DFT results

According to r²SCAN, D88 Zr5Si3 (r2SCAN-optimized geometry) has an areal ballistic conductance for transport normal to the (0001) plane of 0.339 ×10¹⁵ S/m², an areal ballistic conductance for transport normal to the (10-10) plane of 0.235 ×10¹⁵ S/m², an areal ballistic conductance for transport normal to the (11-20) plane of 0.236 ×10¹⁵ S/m² and an areal ballistic conductance for transport normal to the (10-11) plane of 0.320 ×10¹⁵ S/m².